Computed values

compound, symmetry, case, theory, remark, result
La4CaTe5, I4/mmm, -, DFT (LDA), -, N(E) within ~0.2 eV of E_F 0.534 states/eV per atom
In2PdCa, Cmcm, -, DFT-PBEsol, -, N(E) within ~0.2 eV of E_F 0.412 states/eV per atom; G_H 29.17 GPa; aggregate Young's modulus Y (VRH) 76.65 GPa; ν (Hill average) 0.314; longitudinal wave velocity of the polycrystalline aggregate 3.906 km s⁻¹; polycrystalline shear wave velocity 2.034 km s⁻¹
YbNi, -, "(010)-oriented film, approximately 10 Å thick, with Cu on the outermost Ni sites", DFT (r2SCAN), -, N(E) within ~0.2 eV of E_F 0.519 states/eV per atom
Sn4Cu2Ag, R-3m, "(10-11) facet, 11.2 Å slab", hybrid DFT (HSE06), doubtful, N(E) within ~0.2 eV of E_F 0.339 states/eV per atom
In4Au3Sb2, Immm, -, DFT (r2SCAN), doubtful, N(E) within ~0.2 eV of E_F 0.267 states/eV per atom
Al6Ni3Pt, P3m1, "(11-20) facet, 8.1 Å slab", DFT (r2SCAN), -, N(E) within ~0.2 eV of E_F 0.380 states/eV per atom
Pd2PtMg3, P4/mmm, -, hybrid DFT (HSE06), -, N(E) within ~0.2 eV of E_F 0.183 states/eV per atom
Al2SrBa, Cmcm, "(110) facet, 8.8 Å slab", hybrid DFT (HSE06), -, N(E) within ~0.2 eV of E_F 0.777 states/eV per atom